At the DFT (LDA) level, Pt6GeGaSi (space group #174) (remark: doubtful: it includes the strain energy of another functional's geometry) shows a mixing energy relative to Pt6GeSi2 and Pt6GeGa2 in the P-6 structure of -15.77 meV atom⁻¹.